DFT results

Crystal & Space group & Theory & Atomic volume [A^3/atom] \\
\hline
MoGe3P5 & P-1 & r2SCAN+rVV10 & 18.1 \\
TiSi3 & Cmcm & r²SCAN & 15.4 \\